Simulation summary

Compound & Space group & System & Theory & Result \\
\hline
W$_2$As$_3$ & C2/m & under uniaxial strain of -0.8% in the [100] direction & PBE & largest W–ligand distance in the first coordination shell 2.886 angstrom; mean transverse strain ε$_{trans}$ 0.249 % \\
HfW$_2$TiO$_8$ & P2/m & -1.2% isotropic strain within the (001) plane & r²SCAN & largest W–ligand distance in the first coordination shell 2.043 angstrom; perpendicular strain ε$_⊥$ along the (001) normal 1.586 % \\
ordered W$_{0.75}$Mo$_{0.25}$Si$_2$ & P2/m & under uniaxial strain of +1.6% in the [001] direction & PBEsol & largest W–ligand distance in the first coordination shell 2.651 angstrom; mean transverse strain ε$_{trans}$ -0.237 % \\
ordered W$_{0.5}$Mo$_{0.5}$N & C2/m & under uniaxial strain of -0.5% in the [010] direction & PBE & largest W–ligand distance in the first coordination shell 2.197 angstrom; mean transverse strain ε$_{trans}$ 0.126 % \\
ordered W$_{0.5}$Mo$_{0.5}$Si$_2$ & P2 & +1% isotropic strain within the (100) plane & PBEsol & largest W–ligand distance in the first coordination shell 2.667 angstrom; perpendicular strain ε$_⊥$ along the (100) normal -0.484 % \\
Bi2WO6 & Aea2 & -0.8% uniaxial strain along [001] & PBEsol & largest W–ligand distance in the first coordination shell 1.869 angstrom; mean transverse strain ε$_{trans}$ 0.143 % \\
ordered W$_{0.75}$Mo$_{0.25}$C & Amm2 & - & PBE & largest W–ligand distance in the first coordination shell 2.207 angstrom \\
W$_2$Mo & Fmmm & under uniaxial strain of -1.5% in the [100] direction & PBE & largest W–ligand distance in the first coordination shell 2.751 angstrom; mean transverse strain ε$_{trans}$ 0.416 % \\